First-principles data

γ-brass Ag$_{9}$In$_{4}$ | r2SCAN | Im ε$_{inter}$ at ħω = 3 eV: 7.7 | Im ε$_{inter}$ at ħω = 5 eV: 2.8
monoclinic C$_{2}$H$_{8}$ClNS (space group P2$_{1}$/c) | r²SCAN+rVV10 | shortest H–N bond length: 1.03 Å | shortest C–H bond length: 1.09 Å | shortest H–S bond length: 1.36 Å | shortest H–Cl bond length: 2.09 Å